Computed values

monoclinic HfO2 (#14), defect pair of In at the Hf position and Sn at the Hf position (InHf–SnHf), charge 0, spin 1/2, about C1 symmetry, nucleus: O with 2 Hf at 2.14 to 2.22 Å and 1 In at 2.22 Å, with the most spin by hybrid DFT (HSE06) (remark: a lower, rearranged state exists) => isotropic ¹⁷O hyperfine constant A_iso -46.2 MHz, ¹⁷O dipolar hyperfine coupling T (A∥ = a_iso + 2T) -124 MHz, ¹⁷O quadrupolar coupling constant CQ -14.2 MHz, quadrupolar asymmetry parameter ηQ 0.16, Voronoi atomic spin population ρ 0.837 electrons, s-orbital spin population in the atom's PAW sphere 0.012 electrons
low quartz (SiO2), defect pair of Ga at the Si position and Na at an interstitial site (Ga_{Si}–Na_{i}), charge +1, spin 1/2, about C1 symmetry, nucleus: O with 1 Si at 1.60 Å and 1 Ga at 1.78 Å, 2.73 Å from the atom with the most spin by DD-PBE0 on HSE06 geometries (remark: HSE06, which gave the structure, may spread the hole too far) => isotropic ¹⁷O hyperfine constant A_iso -6.90 MHz, ¹⁷O dipolar hyperfine coupling T (A∥ = a_iso + 2T) -8.09 MHz, ¹⁷O quadrupolar coupling constant CQ -5.29 MHz, Voronoi atomic spin population ρ 0.041 electrons
HfZrO4 (Pc), W on Hf's site next to a vacancy of Hf, polar orthorhombic phase, Hf and Zr in alternate (001) planes, charge -3, spin 1/2, about C1 symmetry, nucleus: O with 1 W at 2.02 Å, 2 Zr at 2.15 to 2.26 Å and 1 Hf at 2.37 Å, 2.02 Å from the atom with the most spin by DD-PBE0 on HSE06 geometries => isotropic ¹⁷O hyperfine constant A_iso 1.55 MHz, ¹⁷O dipolar hyperfine coupling T (A∥ = a_iso + 2T) -4.06 MHz, ¹⁷O quadrupolar coupling constant CQ -2.73 MHz, Voronoi atomic spin population ρ 0.030 electrons
monoclinic Ga2O3, defect pair of In at the Ga position and an O self-interstitial (In_{Ga}–O_{i}), charge -1, spin 1/2, on the Ga site with 6 O at a mean 2.00 Å, about C1 symmetry, nucleus: O with 2 Ga at 1.85 to 1.86 Å and 1 In at 2.11 Å, 2.16 Å from the atom with the most spin by r²SCAN on HSE06 geometries (remark: this charge is never the stable one; in a test radical the isotropic part was over 25% off the all-electron value) => isotropic ¹⁷O hyperfine constant A_iso -47.9 MHz, ¹⁷O dipolar hyperfine coupling T (A∥ = a_iso + 2T) -36.7 MHz
periclase (MgO), defect pair of B at the Mg position and a Mg vacancy defect (BMg–VMg), charge 0, spin 1/2, about Cs symmetry, nucleus: O with 5 Mg at 2.02 to 2.07 Å, 3.06 Å from the atom with the most spin, mean of 2 alike by DD-PBE0 on HSE06 geometries (remark: HSE06, which gave the structure, may spread the hole too far) => isotropic ¹⁷O hyperfine constant A_iso -4.04 MHz, ¹⁷O dipolar hyperfine coupling T (A∥ = a_iso + 2T) -4.57 MHz, ¹⁷O quadrupolar coupling constant CQ 1.02 MHz, Voronoi atomic spin population ρ 0.025 electrons
sapphire (Al2O3), defect pair of C at the Al position and Y at the Al position (CAl–YAl), charge +2, spin 1/2, about C1 symmetry, nucleus: O with 3 Al at 1.82 to 2.01 Å, with the most spin by r²SCAN on HSE06 geometries (remark: in a test radical the isotropic part was over 25% off the all-electron value) => isotropic ¹⁷O hyperfine constant A_iso -72.7 MHz, ¹⁷O dipolar hyperfine coupling T (A∥ = a_iso + 2T) -91.8 MHz
bixbyite In2O3, defect pair of Sn at the In position and Zn at the In position (SnIn–ZnIn), charge +1, spin 1/2, on the In site with 6 O at a mean 2.19 Å and the In site with 6 O at a mean 2.19 Å, about C1 symmetry, nucleus: O with 3 In at 2.17 to 2.27 Å, with the most spin by DD-PBE0 on HSE06 geometries (remark: a lower, rearranged state exists) => isotropic ¹⁷O hyperfine constant A_iso -45.5 MHz, ¹⁷O dipolar hyperfine coupling T (A∥ = a_iso + 2T) -121 MHz, ¹⁷O quadrupolar coupling constant CQ -12.9 MHz, Voronoi atomic spin population ρ 0.810 electrons
hafnon (HfSiO4), Y at the Hf position (YHf), charge 0, spin 1/2, about C1 symmetry, nucleus: O with 1 Si at 1.66 Å and 2 Hf at 2.20 to 2.28 Å, 2.31 Å from the atom with the most spin by PBEsol on HSE06 geometries (remark: the defect's images may have set the spin's place) => isotropic ¹⁷O hyperfine constant A_iso -29.4 MHz, ¹⁷O dipolar hyperfine coupling T (A∥ = a_iso + 2T) -44.8 MHz, ¹⁷O quadrupolar coupling constant CQ 3.25 MHz, Voronoi atomic spin population ρ 0.283 electrons
cassiterite (SnO2), defect pair of In at the Sn position and In at the Sn position (InSn–InSn), charge 0, spin 1, about Cs symmetry, nucleus: O with 1 Sn at 2.13 Å and 2 In at 2.23 to 2.25 Å, with the most spin by hybrid DFT (HSE06) => isotropic ¹⁷O hyperfine constant A_iso -24.7 MHz, ¹⁷O dipolar hyperfine coupling T (A∥ = a_iso + 2T) -66.6 MHz, ¹⁷O quadrupolar coupling constant CQ -14.1 MHz, quadrupolar asymmetry parameter ηQ 0.18, Voronoi atomic spin population ρ 0.917 electrons, s-orbital spin population in the atom's PAW sphere 0.013 electrons
cubic Y2O3, Sb at the Y position (SbY), charge -3, spin 1/2, on the Y site with 6 O at a mean 2.28 Å, about C2 symmetry, nucleus: O with 3 Y at 2.12 to 2.19 Å, 3.32 Å from the atom with the most spin, mean of 2 alike by PBEsol on HSE06 geometries (remark: this charge is never the stable one) => isotropic ¹⁷O hyperfine constant A_iso -3.79 MHz, ¹⁷O dipolar hyperfine coupling T (A∥ = a_iso + 2T) -0.85 MHz, Voronoi atomic spin population ρ 0.010 electrons
rutile (TiO2), Y at the Ti position (YTi), charge 0, spin 1/2, about C1 symmetry, nucleus: O with 3 Ti at 2.11 to 2.17 Å, with the most spin by r²SCAN on HSE06 geometries (remark: in a test radical the isotropic part was over 25% off the all-electron value) => isotropic ¹⁷O hyperfine constant A_iso -95.9 MHz, ¹⁷O dipolar hyperfine coupling T (A∥ = a_iso + 2T) -118 MHz
tetragonal SrTiO3, Os at the Ti position (OsTi), charge 0, spin 1, about C1 symmetry, nucleus: O with 1 Ti at 1.93 Å, 1 Os at 2.00 Å and 4 Sr at 2.72 to 2.81 Å, 2.0 Å from the atom with the most spin by r²SCAN on HSE06 geometries (remark: some of the distortion may be the host's own; in a test radical the isotropic part was over 25% off the all-electron value) => isotropic ¹⁷O hyperfine constant A_iso -2.76 MHz, ¹⁷O dipolar hyperfine coupling T (A∥ = a_iso + 2T) -3.19 MHz
baddeleyite (ZrO2), S at the O position (SO), charge +3, spin 1/2, on the O site with 3 Zr at a mean 2.09 Å, about C1 symmetry, nucleus: O with 3 Zr at 2.06 to 2.17 Å, 2.54 Å from the atom with the most spin by r²SCAN on HSE06 geometries (remark: this charge is never the stable one; in a test radical the isotropic part was over 25% off the all-electron value) => isotropic ¹⁷O hyperfine constant A_iso -20.7 MHz, ¹⁷O dipolar hyperfine coupling T (A∥ = a_iso + 2T) -15.4 MHz
hexagonal La2O3 (P-3m1), Zr on La's site next to interstitial O, charge +2, spin 1/2, about C1 symmetry, nucleus: O with 1 Zr at 2.10 Å, 1 O at 2.41 Å and 3 La at 2.52 to 2.57 Å, 2.41 Å from the atom with the most spin by hybrid DFT (HSE06) => isotropic ¹⁷O hyperfine constant A_iso -21.3 MHz, ¹⁷O dipolar hyperfine coupling T (A∥ = a_iso + 2T) -20.2 MHz, ¹⁷O quadrupolar coupling constant CQ -1.28 MHz, quadrupolar asymmetry parameter ηQ 0.78, Voronoi atomic spin population ρ 0.121 electrons, s-orbital spin population in the atom's PAW sphere 0.004 electrons